Relaxed structures from a DFT study of B on Mg's site next to N on O's site in MgO (Fm-3m)

They can include metastable forms, forms that only their symmetry keeps from distorting, and reference structures, such as a clean host or a free molecule. Many lattices were held, and may come from another functional. Learned potentials proposed many of the starting structures, and made any amorphous part.

A supercell with the defect (1 B, 79 Mg, 1 N and 79 O atoms, charge +1, net moment 1 μB), relaxed in HSE06:
160
Lattice="4.2038 8.4076 -8.4076 8.4076 8.4076 4.2038 8.4076 -8.4076 4.2038" pbc="T T T"
O 6.264 6.304 -6.337
Mg 6.307 8.4 -6.302
Mg 8.413 10.509 -6.293
Mg 4.132 6.271 -6.232
N 12.277 14.762 -4.254
O 8.448 2.063 -4.212
Mg 10.505 2.211 -4.208
O 2.104 4.19 -4.176
Mg 4.193 4.193 -4.194
O 6.31 4.195 -4.208
Mg 8.396 4.213 -4.211
O 10.502 4.226 -4.206
O 4.216 6.302 -4.176
Mg 6.297 6.302 -4.212
O 8.395 6.305 -4.215
Mg 10.507 6.314 -4.21
O 12.609 6.307 -4.203
O 6.29 8.403 -4.217
Mg 8.399 8.407 -4.211
O 10.504 8.394 -4.206
O 8.388 10.489 -4.212
Mg 10.494 10.466 -4.19
O 10.508 12.46 -4.201
Mg 12.543 12.532 -4.171
O 12.601 -0.027 -2.161
Mg 10.513 -0.084 -2.061
O 8.434 -0.005 -2.126
O 2.105 2.105 -2.089
Mg 4.216 2.107 -2.098
O 6.319 2.105 -2.097
Mg 8.417 2.08 -2.111
O 10.516 2.058 -2.147
Mg 12.606 2.108 -2.096
O 14.705 2.098 -2.118
O 4.22 4.207 -2.082
Mg 6.311 4.193 -2.112
O 8.41 4.198 -2.107
Mg 10.506 4.211 -2.099
O 12.598 4.199 -2.106
Mg 14.713 4.206 -2.087
O 6.311 6.304 -2.119
Mg 8.413 6.309 -2.126
O 10.502 6.305 -2.103
Mg 12.61 6.307 -2.107
O 14.693 6.308 -2.112
O 8.4 8.404 -2.108
Mg 10.509 8.409 -2.105
O 12.607 8.403 -2.1
Mg 14.698 8.408 -2.102
Mg 8.415 10.524 -2.12
O 10.507 10.489 -2.086
Mg 12.598 10.5 -2.092
O 14.714 10.509 -2.101
Mg 16.797 10.519 -2.1
O 12.607 12.604 -2.096
Mg 14.696 12.611 -2.105
O 16.807 12.612 -2.104
Mg 10.5 12.658 -2.15
Mg 16.767 6.309 -2.029
B 19.416 6.844 -0.539
Mg 6.307 6.309 -0.105
O 18.989 8.113 -0.097
Mg 6.319 -2.102 -0.011
O 8.396 -2.101 0.02
Mg 10.494 -2.119 0.042
O 2.106 -0.008 -0.012
Mg 4.224 0.006 0
O 6.313 0.001 -0.007
Mg 8.411 -0.016 0
O 10.516 0.01 0.021
Mg 12.608 -0.005 0.014
Mg 0.111 0.133 -0.025
Mg 2.138 2.136 0.003
O 4.216 2.11 0.007
Mg 6.315 2.099 0.007
O 8.414 2.106 0.001
Mg 10.507 2.091 0
O 12.6 2.09 -0.011
Mg 14.718 2.11 -0.005
Mg 4.223 4.215 0.024
O 6.323 4.247 0.046
Mg 8.405 4.191 -0.008
O 10.498 4.203 -0.001
Mg 12.608 4.196 0.002
O 14.691 4.188 -0.005
Mg 16.866 4.252 0.007
O 8.389 6.315 -0.011
Mg 10.536 6.307 -0.027
O 12.6 6.303 0.001
Mg 14.683 6.292 0.012
O 16.687 6.307 -0.002
Mg 16.765 8.336 -0.004
Mg 8.422 8.438 -0.034
O 10.507 8.402 0.003
Mg 12.613 8.413 -0.001
O 14.694 8.42 -0.002
Mg 10.512 10.526 -0.011
O 12.613 10.51 0.009
Mg 14.711 10.502 0
Mg 8.518 6.328 1.973
Mg 6.305 -4.179 2.088
O 8.406 -4.2 2.109
Mg 10.518 -4.202 2.109
Mg 4.207 -2.101 2.1
O 6.299 -2.101 2.101
Mg 8.405 -2.1 2.106
O 10.521 -2.104 2.126
Mg 12.611 -2.105 2.102
O 4.196 -0.007 2.093
Mg 6.308 -0.008 2.096
O 8.412 -0.006 2.105
Mg 10.509 -0.001 2.11
O 12.616 -0.002 2.112
Mg 14.713 0.013 2.079
O 6.316 2.08 2.089
Mg 8.409 2.079 2.107
O 10.505 2.109 2.109
Mg 12.608 2.103 2.1
O 14.707 2.1 2.099
O 4.229 4.225 2.109
Mg 10.51 4.194 2.111
O 12.599 4.202 2.106
Mg 14.721 4.214 2.089
O 16.812 4.203 2.101
O 8.402 4.257 2.128
O 10.511 6.316 2.112
Mg 12.624 6.306 2.102
O 14.699 6.307 2.112
Mg 16.866 6.296 2.051
O 8.405 8.431 2.081
Mg 10.539 8.432 2.083
O 12.613 8.412 2.105
Mg 14.718 8.397 2.102
Mg 6.312 4.159 2.185
O 18.914 6.3 2.252
O 6.378 6.401 2.396
O 8.385 -6.293 4.192
Mg 8.417 -4.18 4.204
O 10.519 -4.198 4.214
Mg 10.513 -2.101 4.215
Mg 8.409 -0.008 4.205
O 10.519 -0.005 4.21
Mg 12.598 -0.001 4.2
O 14.717 -0.015 4.198
O 8.421 2.071 4.205
Mg 10.504 2.098 4.208
O 12.612 2.104 4.209
Mg 14.713 2.135 4.171
O 16.805 2.108 4.2
O 10.472 4.231 4.205
Mg 12.614 4.204 4.203
O 14.71 4.203 4.204
Mg 16.826 4.22 4.191
Mg 10.571 6.302 4.207
O 12.613 6.305 4.205
O 12.66 -2.095 4.25
Mg 14.694 0.117 6.192
O 12.635 0 6.309
O 14.714 2.111 6.322
Mg 16.831 2.138 6.279
